formula  symmetry  theory  result
tetragonal Ba<sub>2</sub>LuHO<sub>3</sub>  P4/nmm, no. 129  r2SCAN+rVV10  crystal density 6.52 g/cm3; ΔE vs. competing phases -36 meV atom⁻¹; cohesive energy (E<sub>coh</sub>) 5.63 eV/atom
orthorhombic ScInAl<sub>2</sub>O<sub>6</sub>  Pna2<sub>1</sub>, no. 33  r²SCAN  crystal density 4.69 g/cm3; ΔE vs. competing phases 58 meV atom⁻¹; cohesive energy (E<sub>coh</sub>) 6.09 eV/atom
MgIn4Te4  R-3m  r2SCAN+rVV10  crystal density 6.01 g/cm3; cohesive energy (E<sub>coh</sub>) 2.95 eV/atom; D(E<sub>F</sub>) 0.216 per eV per atom
hexagonal Er<sub>3</sub>Ni<sub>13</sub>B<sub>2</sub>  P6/mmm, no. 191  r²SCAN  crystal density 9.64 g/cm3; ΔE vs. competing phases 2 meV atom⁻¹; D(E<sub>F</sub>) 0.50 per eV per atom
Li2Ag3Zn2AlF12  I41/a  r²SCAN  crystal density 4.80 g/cm3; ΔE vs. competing phases 51 meV atom⁻¹; cohesive energy (E<sub>coh</sub>) 3.93 eV/atom
monoclinic Na<sub>5</sub>TlCo<sub>2</sub>Hf<sub>2</sub>V<sub>6</sub>O<sub>24</sub>  C2, no. 5  r²SCAN  crystal density 4.67 g/cm3; ΔE vs. competing phases 5 meV atom⁻¹; cohesive energy (E<sub>coh</sub>) 5.66 eV/atom
CoPdSn2Te2  Pca21  r²SCAN  crystal density 8.20 g/cm3; cohesive energy (E<sub>coh</sub>) 3.57 eV/atom; D(E<sub>F</sub>) 0.38 per eV per atom
tetragonal Fe<sub>5</sub>SiSb<sub>2</sub>  I4/mcm, no. 140  r²SCAN  crystal density 8.10 g/cm3; ΔE vs. competing phases 307 meV atom⁻¹; cohesive energy (E<sub>coh</sub>) 3.95 eV/atom; D(E<sub>F</sub>) 0.72 per eV per atom